Computed values

CrB-type GeSr(001) in #63, 6.2 Å thick film
functional: HSE06
remark: doubtful: it includes the strain energy of another functional's geometry
surface energy: 0.75 J/m2

Ag₃CuIn₃(0001) in #194, 11.2 Å thick film
functional: HSEsol
remark: doubtful: it includes the strain energy of another functional's geometry
surface energy: 0.87 J/m2

AsC₂PTi₄(112̄0) in #187, 6.3 Å thick film
functional: r²SCAN+SOC
surface energy: 2.23 J/m2

AsHgP(112̄0) in #160, 5.2 Å thick film
functional: HSE06
remark: doubtful: it includes the strain energy of another functional's geometry
surface energy: 0.31 J/m2

Pb4SnSSe4 in I4/m, (100) surface, 14.3 Å film
functional: PET-OMat-S (machine-learned potential)
surface energy: 0.24 J/m2

Al₄CuNi₂(112̄0) in #160, 4.1 Å thick film
functional: HSE06
remark: doubtful: it includes the strain energy of another functional's geometry
surface energy: 1.44 J/m2

IrF4 in Fdd2, (010) surface, 16.7 Å film
functional: PET-OMat-S (machine-learned potential)
surface energy: 0.60 J/m2

CaLaZn(100) in #107, 9.0 Å thick film
functional: PBEsol
surface energy: 0.95 J/m2

YbRu2Ge2 in I4/mmm, (100) surface, 6.3 Å film
functional: PBEsol
surface energy: 1.97 J/m2

Ga₂LaSi₂(101̄1) in #164, 13.0 Å thick film
functional: r²SCAN+SOC
surface energy: 0.99 J/m2

GaIn₃P₄(100) in #121, 11.5 Å thick film
functional: LDA
remark: doubtful: it includes the strain energy of another functional's geometry
surface energy: 1.12 J/m2

CoSi(100) in #14, 7.6 Å thick film
functional: LDA
remark: doubtful: it includes the strain energy of another functional's geometry
surface energy: 2.65 J/m2

Hg₂MgSSe₂(110) in #36, 12.6 Å thick film
functional: PET-OMAD-S (machine-learned potential)
surface energy: 0.32 J/m2

NiPdSn₂(101̄0) in #164, 6.9 Å thick film
functional: PBEsol
surface energy: 1.16 J/m2

N₃ScY₂(010) in #71, 4.8 Å thick film
functional: MS-PBEl
remark: doubtful: it includes the strain energy of another functional's geometry
surface energy: 0.92 J/m2

BiO₃Sc(100) in #62, 5.8 Å thick film
functional: r²SCAN+D3(BJ)
surface energy: 1.09 J/m2

Fe₂Mo(101̄0) in #194, 8.0 Å thick film
functional: EAM (force field)
surface energy: 2.18 J/m2

Si₄TiW(001) in #12, 14.1 Å thick film
functional: r2SCAN
surface energy: 1.40 J/m2

Cd₂Mn₃O₈(110) in #12, 5.0 Å thick film
functional: r2SCAN
remark: not the ground state
surface energy: 1.21 J/m2

CsBH4 in F-43m, (001) surface, 14.4 Å film
functional: PET-MAD-S 1.6 (machine-learned potential)
surface energy: 0.13 J/m2

Nb₅PdRu₆(001) in #71, 19.1 Å thick film
functional: PET-OMat-S (machine-learned potential)
surface energy: 2.40 J/m2

Au₅Ta(110) in #123, 6.2 Å thick film
functional: HSE06
remark: doubtful: it includes the strain energy of another functional's geometry
surface energy: 1.33 J/m2

AuGaZr(001) in #62, 11.8 Å thick film
functional: PBEsol
surface energy: 2.08 J/m2

Ba6Mg2In in Fmmm, (100) surface, 12.1 Å film
functional: PET-OMat-S (machine-learned potential)
surface energy: 0.27 J/m2